{"compound": "initially bare Si(100), with buckled dimers (p(2×2)), then modified (added Br: 3.4 per nm²)", "system": "recoil ejection of SiBr from the surface, kick along the outward normal to the group SiBr as a whole, which has 3 Si-Si bonds to the surface and whose Si lies 2.08 Å below the highest atom, 1.18 nm² cell at 0 K, one trajectory after a recoil of 17.28 eV", "method": "r2SCAN molecular dynamics", "attractive force drawing SiBr back to the surface after 77.08 fs [eV/Å]": 0.91, "attractive force drawing SiBr back to the surface after 90.42 fs [eV/Å]": 0.38, "attractive force drawing SiBr back to the surface after 103.6 fs [eV/Å]": 0.15}